Computed values

Formula, Space group, Case, Theory, Remark, Result
beta-silicon nitride, -, "interstitial H next to a Mg-on-Si substitution (H_i–Mg_Si), charge -1, C1 symmetry, local vibrational mode: the highest of 3 found about its light atoms, mainly a stretch of N-H", RPBE at r²SCAN's lattice, "further local modes may be missing; rough, as the stretch pulls hard on its neighbours", harmonic frequency ω 2868 cm⁻¹
a-SiO2 (4.1 OH/nm²), -, "band of the C-H stretch of CH2 bonded to C and N (the higher in wavenumber of 2 such; one mode per cell) at the reacting site after the step O-H* + Hf(NEtMe)4 → O-Hf(NEtMe)3* + HNEtMe, 1.5 nm² cell", r²SCAN+rVV10, "such values missed their lab check in r2SCAN+rVV10; one small patch, and a learned potential made the glass; the product may have lower forms", harmonic frequency ω 2984 cm⁻¹; anharmonic wavenumber ν̃_anh (Morse approximation) 2851 cm⁻¹; harmonic wavenumber ν̃ of the deuterated analogue (D instead of H) 2208 cm⁻¹
gaseous IrH(CO), -, name: carbonylhydridoiridium, ωB97X-D3(BJ), -, "ω_1 (harmonic, 6 modes in ascending order) 406 cm⁻¹; ω_2 (harmonic, 6 modes in ascending order) 465 cm⁻¹; ω_3 (harmonic, 6 modes in ascending order) 616 cm⁻¹; ω_4 (harmonic, 6 modes in ascending order) 850 cm⁻¹; ω_5 (harmonic, 6 modes in ascending order) 2108 cm⁻¹; ω_6 (harmonic, 6 modes in ascending order) 2439 cm⁻¹"
gaseous TaS2, -, name: tantalum disulfide, ωB97X-D3(BJ), -, "ω_1 (harmonic, 3 modes in ascending order) 169 cm⁻¹; ω_2 (harmonic, 3 modes in ascending order) 558 cm⁻¹; ω_3 (harmonic, 3 modes in ascending order) 575 cm⁻¹"
"Ge(100)-(2×1), with one H on each dimer atom", -, "band of the antisymmetric Mo-O stretch of O bonded to Mo (one mode per cell) at the reacting site after the step Ge-H* + MoO2Cl2 → Ge-MoO2Cl* + HCl, 1.3 nm² cell", PBEsol, the product may have lower forms, harmonic frequency ω 964 cm⁻¹
H/Si(001)-(2×1) (fully covered apart from the reacting sites), -, "band of the antisymmetric Si-H stretch of SiH3 bonded to Ge (2 modes per cell) at the reacting site after the step SiH4(g) → SiH3* + H* (at the two atoms of one dimer (bare Si and bare Ge)), 2.4 nm² cell", r²SCAN+rVV10, the product may have lower forms, intensity-weighted average harmonic wavenumber 2216 cm⁻¹; anharmonic wavenumber ν̃_anh (Morse approximation) 2139 cm⁻¹; harmonic wavenumber ν̃ of the deuterated analogue (D instead of H) 1601 cm⁻¹
2H-tungsten disulphide, -, "interstitial H (H_i), 2H polytype, at the measured lattice, charge -1, Cs symmetry, local vibrational mode: the highest of 4, mainly a stretch of S-H", RPBE, "rough, as the stretch pulls hard on its neighbours", harmonic frequency ω 1336 cm⁻¹
rutile SnO2, P42/mnm, "C on O's site, charge +2, C1 symmetry, local vibrational mode: the 3rd highest of 3, mainly a stretch of Sn-C", r2SCAN, "its lab check passed, but had no case like this; may lie within the host's longitudinal optical band", harmonic frequency ω 786 cm⁻¹
hydroxyl-terminated α-Al2O3(0001) (15.3 μ-OH/nm²), -, "band of the Mo-F stretch of F bonded to Mo (2 modes per cell) at the reacting site before the step O-MoF5* + H2O → O-MoF4(OH)* + HF (earlier: MoF6 binds at O-H and loses F as HF), 1.4 nm² cell", rev-vdW-DF2, such values missed their lab check in r2SCAN+rVV10, intensity-weighted average harmonic wavenumber 665 cm⁻¹
HZO (HfZrO4), "Pc, #7", "interstitial O next to interstitial H (O_i–H_i), polar orthorhombic phase, Hf and Zr in alternate (001) planes, charge +1, at a 3-fold site of O, C1 symmetry, local vibrational mode: the 3rd highest of 4, a bend or wag of H across its bond to O", HSE06 at r²SCAN's lattice, -, harmonic frequency ω 957 cm⁻¹
"zinc-blende ZnS(110) with 1 ML of H2S (one per surface Zn), one-third dissociated into SH and H", -, "band of the Zn-S stretch of SH bonded to Zn (2 modes per cell), 1.2 nm² cell", PBEsol, -, intensity-weighted average harmonic wavenumber 294 cm⁻¹
"NH2/H-terminated AlN(10-10) (one NH2 on each surface Al, one H on each surface N)", -, "band of the rock of NH2 bonded to Al (mixed with the rock of CH3 bonded to Si; one mode per cell) at the reacting site after the step N-H* + SiMe3(NMe2) → N-SiMe3* + HNMe2, 0.9 nm² cell", r²SCAN+rVV10, the product may have lower forms, harmonic frequency ω 760 cm⁻¹